First-principles data

With DSH, we obtain for Ba4GeS5 (I4) a computed E_gap of 3.38 eV. Calculations on PtV2S4Se2 (C2/m) (on the lattice of PtNb2S4Se2) with LDA yield a computed E_gap of 0.00 eV. With r²SCANh, we obtain for AlNaS2 (No. 5) (keeping the NaAlSe2 lattice) a computed E_gap of 4.25 eV. Calculations on Ni2IrNbTa2 (No. 107) with PBEsol yield a computed E_gap of 0.00 eV. With HSE06, we obtain for InRaO6I (No. 149) (keeping the RaAlO6I lattice) a computed E_gap of 4.63 eV. With OFR2, we obtain for rock-salt CaSe (Fm-3m) a computed E_gap of 2.22 eV. In the lab, CaSe (Fm-3m) shows a band gap of 3.85 eV (NaCl structure, 2 K, indirect, X-Gamma). Calculations on GaS (No. 42) with r²SCAN+rVV10 yield a computed E_gap of 1.89 eV. As measured, GaS (phase not stated) has a band gap of 2.5 eV (indirect, bulk). With HISS, we obtain for Al4CdMgO8 (No. 216) a computed E_gap of 6.46 eV.